First-principles data

According to DFT (PBEsol), C3 Si2 W1 (space group Imm2) (remark: without LO-TO splitting) has a top zone-centre optical mode of 759 1/cm.

According to HSE06 hybrid DFT, MgZn6Se6Te (space group R3m) has a calculated minimum direct band gap of 1.315 eV.

At the DFT-LDA level, Ag4 Se3 (space group I4<sub>1</sub>/amd) shows a DOS near E<sub>F</sub> (about ±0.4 eV) of 0.363 states/eV per atom.

According to r2SCAN meta-GGA, RuPt2Zn (space group P4/mmm) has a density of 16.05 g/cm3, an avg. NN distance r<sub>NN</sub> of 2.696 Å, an a-axis length of 3.813 Å, a c-axis lattice parameter of 3.962 Å and an average Ru-site bond length (12 nearest neighbors) of 2.731 Å.

According to HSE06+BSE, Br1 F2 Rb1 (space group P6<sub>3</sub>/mmc) (+2% biaxial strain parallel to (0001), zero out-of-plane strain) has an E<sub>b</sub> (lowest direct exciton) of 3.803 eV and an E<sub>opt</sub> (first bright exciton) of 3.137 eV.

According to r2SCAN meta-GGA, Al1 Ga1 Ta1 Ti1 (space group Pmmm) has a frequency of the lowest Γ-point optical mode (negative values denote imaginary frequencies) of 152.4 1/cm.

According to r2SCAN meta-GGA, BiSbOS2 (space group Ima2) (on the lattice of YBiOS2) (remark: without LO-TO splitting) has a top zone-centre optical mode of 452 1/cm.

At the MACE-MPA-0 (machine-learned potential) level, InGa3NP2As (space group Pmm2) (+3% biaxial strain in the (001) plane, other dimensions held) (remark: without LO-TO splitting) shows a top zone-centre optical mode of 423 1/cm.

According to DFT (PBEsol), BaCaAu2Zn2 (space group C2/m) has a V/N of 23.7 A^3/atom.

According to SevenNet-l3i5 (machine-learned potential), Au1 Ga1 Se2 (space group P-4m2) has a V/N of 25.9 A^3/atom.

At the HSE06 hybrid DFT level, CoNi2Ga3 (space group P4/mmm) shows a V/N of 11.8 A^3/atom.

At the r²SCAN+D3(BJ)-ATM level, Br3 Cl3 Na2 Th1 (space group P31m) shows a static ε<sub>r</sub> of 5.0.

According to DFT (PBEsol), Hf3 O8 V1 (space group Immm) (remark: doubtful: the cell and its end members may not have kept one structure) has an enthalpy of mixing ΔH<sub>mix</sub> from the P42/mnm end members VO<sub>2</sub> and HfO<sub>2</sub> of 70.35 meV atom⁻¹.

According to r2SCAN meta-GGA, SiGeC2 (space group Ama2) has a density of 3.658 g/cm3, an avg. NN distance r<sub>NN</sub> of 1.727 Å, an a-axis length of 2.657 Å, a lattice parameter b of 10.14 Å, a c-axis lattice parameter of 8.405 Å and a mean nearest-neighbor distance d<sub>NN</sub>(Si) of 1.945 Å.

According to HSE06 hybrid DFT, Al1 Ga1 Mg3 O6 (space group R3m) has a calculated bandgap of 4.82 eV.

According to r²SCAN+SOC, Ca2 N3 Ta1 (space group C2/c) has a V/N of 15.3 A^3/atom.

According to PET-MAD-S 1.6 (machine-learned potential), Li1 Sc1 Te2 (space group R-3m) has a modulus of rigidity (Hill average) of 22.08 GPa, an isotropic Young's modulus in the Voigt–Reuss–Hill (VRH) scheme of 55.59 GPa, a C11 of 78.09 GPa, a C12 of 22.86 GPa, a C13 of 22.08 GPa and a C33 of 58.75 GPa.

According to HSE06 hybrid DFT, Al4P3As (space group R3m) has a calculated bandgap of 2.02 eV.

According to DFT (PBEsol), KLaO2 (space group P63/mmc) (remark: without LO-TO splitting) has a top zone-centre optical mode of 433 1/cm.

At the r2SCAN meta-GGA level, Nb1 Sc1 Si1 (space group P4/nmm) shows a DOS near E<sub>F</sub> (about ±0.4 eV) of 0.725 states/eV per atom.

According to DFT (PBEsol), Ag1 In4 Ni1 (space group P4/mmm) has a frequency of the lowest Γ-point optical mode (negative values denote imaginary frequencies) of 73.29 1/cm.

According to SevenNet-0 (machine-learned potential), MgTa2O6 (space group C2/m) has a modulus of rigidity (Hill average) of 45.36 GPa, an isotropic Young's modulus in the Voigt–Reuss–Hill (VRH) scheme of 119.4 GPa, a Poisson's ratio (Voigt–Reuss–Hill average) of 0.316, a polycrystalline longitudinal sound velocity of 4.917 km/s, a polycrystalline shear wave velocity of 2.550 km/s and an elastic Debye temperature θ<sub>D</sub> of 363.7 K.

According to BLYP, aluminium niobate (AlNbO<sub>4</sub>) (space group F-43m) (remark: without LO-TO splitting) has a top zone-centre optical mode of 996 1/cm.

According to HSE06 hybrid DFT, Ag1 As1 Cu1 O4 (space group I-4) (remark: doubtful: it relaxed to a cell whose proportions differ from the given one's by over 8%; without LO-TO splitting) has a top zone-centre optical mode of 835 1/cm.